Calculated properties

## BiAsS3 [Pnma], (001) slab, outermost layer S, subsurface Bi, from the bulk band edges
r²SCAN+rVV10 results
ionization energy: 5.61 eV

## zinc-blende InP [F-43m], phosphorus-on-indium antisite
HSE06 hybrid DFT results
remark: shallow levels aren't counted
upper limit of the stable charge-state range: 2 e
most negative thermodynamically stable charge state: 0 e

## PdAuZn2 [P4/mmm], (001) slab, outermost layer half a plane of Au, subsurface Zn
r2SCAN meta-GGA results
outward shift δz of outer Au atoms with respect to mid-slab: -0.12 Å

## triclinic EuMo6S8, (010) slab, outermost layer half a plane of Eu, subsurface S
r2SCAN meta-GGA results
mean of the two principal surface stresses (tension positive): -1.5 N/m

## SrPO3F [P21/c], (010) slab, outermost layer O, subsurface O
r2SCAN meta-GGA results
surface energy σ: 0.52 J m⁻²

## ZnGexSi1−xP2 (x = 0.75) [I-42d], statistically disordered mixed crystal
r2SCAN meta-GGA results
mean separation between nearest-neighbor germanium and phosphorus atoms: 2.33 Å
mean separation between nearest-neighbor silicon and phosphorus atoms: 2.27 Å

## SrY2O4 [Fd-3m], lanthanum on the strontium site
r²SCAN with HSE06 band edges results
remark: further charges may be stable
unpaired-electron count n_unp at a net charge of +1: 0.00
unpaired-electron count n_unp at a net charge of 0: 1

## PbSb2Te4 [R-3m]
r²SCAN+rVV10 results
calculated monolayer bandgap E_g: 1.00 eV
calculated monolayer direct band gap: 1.13 eV
calculated monolayer band gap with spin-orbit coupling: 0.55 eV